C26H26N2O3S (P1, #1)
functional: r²SCAN+rVV10
valence-band hole effective mass at an angle of 2° to a: 6.3 mₑ

Pb2NiUS5 (Cmc21)
functional: r²SCAN
lead 6s density of states at the Fermi energy per eV per lead atom: 0.004
lead 6p density of states at the Fermi energy per eV per lead atom: 0.048
nickel 3d density of states at the Fermi energy per eV per nickel atom: 1.63
uranium 6d density of states at the Fermi energy per eV per uranium atom: 0.11
uranium 5f density of states at the Fermi energy per eV per uranium atom: 1.04
sulfur 3p density of states at the Fermi energy per eV per sulfur atom: 0.099

CaMgF4 (C2/c, #15)
functional: r²SCAN
46 component of the elastic stiffness tensor in Voigt notation: -1.6 GPa

KBaRhO3 (C2/m, #12)
functional: r²SCAN
VB1–VB2 splitting in the spin channel of the VBM: 0.01 eV

Ti3Pt7 (C2/m, #12)
functional: r²SCAN
Re(ε) at 633 nm: 16
ε″(633 nm): 33

CsNp2S5 (Immm)
functional: HSE
computed smallest direct band-gap energy Eg,dir: 0.27 eV

Li6Mg3Zn (P21/m)
functional: r²SCAN
absorption cross section per unit volume of a small sphere in water from 400 to 700 nm: 22 μm²/μm³
absorption cross section per unit volume of a small sphere in water from 700 to 1350 nm: 3.5 μm²/μm³

PdPtIn2 (Fm-3m, #225)
functional: r²SCAN
bulk elastic modulus: 148 GPa

C4H6N8O4 (Fdd2)
functional: r²SCAN+rVV10
mean Bader atomic volume of carbon: 5.4 Å^3
mean Bader atomic volume of hydrogen: 3.1 Å^3
mean Bader atomic volume of oxygen: 15.5 Å^3
mean Bader atomic volume of nitrogen: 11.8 Å^3

NbReSi (Ima2, #46)
functional: r²SCAN
average interband ε₂ between 800 and 2500 nm: 33

AgHfCl6 (C2/m, #12)
functional: HSE
largest sphere-integrated Ag moment magnitude: 0.39 Bohr magnetons
largest sphere-integrated Cl moment magnitude: 0.13 Bohr magnetons

CsNa2CuCl4 (Cmcm, #63)
functional: r²SCAN+rVV10
number of electrons in occupied 5p states per Cs atom: 6.0
band center ε_5p − E_VBM of occupied Cs states: -8.34 eV
number of electrons in occupied 3d states per Cu atom: 9.9
band center ε_3d − E_VBM of occupied Cu states: -0.59 eV
number of electrons in occupied 3p states per Cl atom: 5.7
band center ε_3p − E_VBM of occupied Cl states: -3.56 eV